Computed values

When the Pd_Al point defect in the uppermost plane of the Al-terminated (110) facet of γ-TiAl (Miller indices refer to the four-atom cell) is calculated with rev-vdW-DF2, the z(Pd) − z(top atoms of clean surface) is -0.17 Å, the off-site displacement of Pd is 0.17 Å, the nearest-neighbor Pd–Al distance is 2.58 Å, the nearest-neighbor Pd–Ti distance is 2.74 Å, the Bader charge on Pd is -1.45 e and the Δr_max (host atoms) is 0.08 Å. When Pd in place of one Co atom 1.9 Å below the ferromagnetic Co(0001) surface is calculated with rev-vdW-DF2, the z(Pd) − z(top atoms of clean surface) is -1.93 Å, the off-site displacement of Pd is 0.01 Å, the nearest-neighbor Pd–Co distance is 2.50 Å, the Bader charge on Pd is -0.42 e, the magnetic moment change of the slab is -0.9 μB and the Δr_max (host atoms) is 0.10 Å.